First-principles data

[DFT (LDA)] wurtzite SiC, uniaxial [11-20] strain of -1.5%: energy relative to the unstrained cell = 3.680 meV/atom, uniaxial stress, positive in tension = -7.871 GPa